Computed values

* As7 Ga4 In4 Sb1 (No. 38), neutral arsenic vacancy (site 3 of 5), 32-atom simulation cell, with respect to the elemental phases: r2SCAN+rVV10 (remark: doubtful: it includes the strain energy of another functional's geometry) E$_{form}$ 3.1 eV
* N3 Nb1 Ti1 Zr1 (No. 44), neutral nitrogen vacancy (site 1 of 3), 30-atom simulation cell, with respect to the elemental phases: MACE-MPA-0 (machine-learned potential) E$_{form}$ 2.0 eV
* B1 PbS, neutral sulfur vacancy, Pb-rich limit, 32-atom supercell: PBE E$_{form}$ 1.0 eV
* Pt3In5Al (P3m1), neutral Al vacancy, 36-atom cell, from the pure elements: PBE (remark: doubtful: it includes the strain energy of another functional's geometry) E$_{form}$ 1.7 eV
* ordered In$_{0.25}$Al$_{0.75}$Sb (No. 25), neutral lithium interstitial, 32-atom simulation cell, with respect to the elemental phases: MACE-MPA-0 (machine-learned potential) E$_{form}$ -0.2 eV
* Al1 As1 Ga2 Sb2 (No. 156), neutral aluminum-on-arsenic antisite, 24-atom simulation cell, with respect to the elemental phases: LDA (remark: doubtful: it includes the strain energy of another functional's geometry) E$_{form}$ 2.0 eV
* B1 Bi2 Ga1 (No. 156), neutral gallium interstitial, 36-atom simulation cell, with respect to the elemental phases: PBE E$_{form}$ 1.3 eV
* I2 Nb1 O1 (No. 1), neutral oxygen vacancy, 32-atom simulation cell, with respect to the elemental phases: MACE-MPA-0+D3(BJ) (machine-learned potential) E$_{form}$ 4.9 eV
* Si5C3Ge2 (P3m1), neutral C vacancy (site 2 of 3), 30-atom cell, from the pure elements: PBE E$_{form}$ -1.6 eV
* ordered Sn$_{0.375}$Si$_{0.625}$ (No. 215), neutral silicon vacancy (next to 1 Si and 3 Sn), Sn-rich limit, 32-atom supercell: PBE E$_{form}$ 2.1 eV
* Hf3 Nb1 O8 (No. 25), neutral hafnium interstitial, 24-atom simulation cell, with respect to the elemental phases: MACE-MPA-0 (machine-learned potential) E$_{form}$ 4.5 eV
* ordered Ge$_{0.25}$Si$_{0.75}$O$_{2}$ (No. 10), neutral oxygen vacancy (site 3 of 4), 48-atom simulation cell, with respect to the elemental phases: TPSS (remark: doubtful: it includes the strain energy of another functional's geometry) E$_{form}$ 6.6 eV
* spinel CdCr$_{2}$S$_{4}$ (No. 227), neutral chromium-on-cadmium antisite, 28-atom simulation cell, with respect to the elemental phases: SevenNet-0 (machine-learned potential) E$_{form}$ 0.3 eV
* beta-Sn3N4 (P63/m), neutral O interstitial, 28-atom cell, N-rich: MACE-MPA-0 (machine-learned potential) E$_{form}$ 0.2 eV
* ordered Si$_{0.5}$Ge$_{0.5}$ (No. 156), neutral silicon vacancy (site 2 of 4), Si-rich limit, 32-atom supercell: PBEsol (remark: doubtful: it includes the strain energy of another functional's geometry) E$_{form}$ 2.5 eV
* Pd2 Si1 (No. 157), neutral palladium-on-silicon antisite (site 2 of 2), Pd-rich limit, 27-atom supercell: PET-OMAD-S (machine-learned potential) E$_{form}$ 1.3 eV
* antifluorite Mg$_{2}$Ge, neutral germanium interstitial, Mg-rich limit, 24-atom supercell: MACE-MPA-0+D3(BJ) (machine-learned potential) E$_{form}$ 2.3 eV
* In1 Ir1 Li2 (No. 216), neutral iridium vacancy, 32-atom simulation cell, with respect to the elemental phases: WC (remark: doubtful: it includes the strain energy of another functional's geometry) E$_{form}$ 0.3 eV
* NaCuAs (P63/mmc), neutral As vacancy, 24-atom cell, from the pure elements: PBE (remark: doubtful: the cell, or its vacuum, may be too small for this result) E$_{form}$ 1.3 eV
* S2 Se2 Si1 Sn1 (No. 6), neutral sulfur vacancy (next to 1 Si and 2 Sn), 24-atom simulation cell, with respect to the elemental phases: LAK (remark: doubtful: it includes the strain energy of another functional's geometry) E$_{form}$ 1.6 eV
* Hf3SSe5 (Cm), neutral Se vacancy (site 1 of 5), 27-atom cell, from the pure elements: RPBE (remark: doubtful: it includes the strain energy of another functional's geometry) E$_{form}$ 2.9 eV
* cristobalite-type BAsO$_{4}$, neutral oxygen vacancy, 30-atom simulation cell, with respect to the elemental phases: PBEsol E$_{form}$ 2.3 eV
* C1 Hf1 N3 Ti3 (No. 160), neutral hafnium vacancy, in-plane strain: +4.5% biaxial, plane: (0001), cell size: 32 atoms, μ$_{i}$ = μ$_{i}$(pure element): PET-OMat-S (machine-learned potential) E$_{form}$ 3.5 eV
* N2 Sn1 Zn1 (No. 160), neutral zinc-on-tin antisite, 28-atom simulation cell, with respect to the elemental phases: LDA (remark: doubtful: it includes the strain energy of another functional's geometry) E$_{form}$ 1.3 eV
* Ag, neutral vacancy, 27-atom simulation cell, with respect to the elemental phases: WC (remark: doubtful: it includes the strain energy of another functional's geometry) E$_{form}$ 1.3 eV [lab value: Ag (Fm-3m): vacancy formation energy = 1.1 eV (average of experimental values)]
* Mo2 S5 Se3 W2 (No. 156), neutral tungsten vacancy (site 1 of 2), 36-atom simulation cell, with respect to the elemental phases: r2SCAN+D3(BJ) E$_{form}$ 6.4 eV
* ordered ZnTe$_{0.25}$Se$_{0.75}$ (No. 215), neutral selenium-on-tellurium antisite, 32-atom simulation cell, with respect to the elemental phases: PBE E$_{form}$ -0.6 eV
* H1 Mn2 N1 (No. 166), neutral nitrogen vacancy, 28-atom simulation cell, with respect to the elemental phases: PBEsol (remark: doubtful: it includes the strain energy of another functional's geometry) E$_{form}$ 1.4 eV
* Cd1 Ga2 Ge1 N4 (No. 82), neutral gallium vacancy (site 1 of 2), 32-atom simulation cell, with respect to the elemental phases: MACE-MPA-0 (machine-learned potential) E$_{form}$ 6.0 eV
* Mo1 S2 Se2 V1 (No. 187), neutral molybdenum-on-vanadium antisite, 24-atom simulation cell, with respect to the elemental phases: PBE+D3(BJ) E$_{form}$ 0.0 eV
* In2 N4 Sc1 Y1 (No. 166), neutral yttrium-on-scandium antisite, 32-atom simulation cell, with respect to the elemental phases: PET-OMAD-S (machine-learned potential) E$_{form}$ 0.2 eV
* Al1 B3 N4 (No. 6), neutral boron vacancy (site 3 of 3), 32-atom simulation cell, with respect to the elemental phases: vdW-DF-C09 (remark: doubtful: it includes the strain energy of another functional's geometry) E$_{form}$ 8.2 eV